Simulation summary

HSE06 on r2SCAN geometries gives an O atom (bonded to 2 In and 2 Zn; 2.75 Å from the defect) at an O vacancy holding one H (charge +1; as H on metal; the missing O was bonded to 1 In, 2 Ga and 1 Zn; nearest metals Zn at 2.0 Å, Ga at 2.2 Å, In at 2.3 Å, Zn at 3.3 Å and Ga at 3.4 Å) in amorphous InGaZnO4 (remark: such values missed their lab check; a learned potential made the glass; includes a lasting rearrangement of the glass) a quadrupole coupling C_Q of ¹⁷O of -2.74 MHz.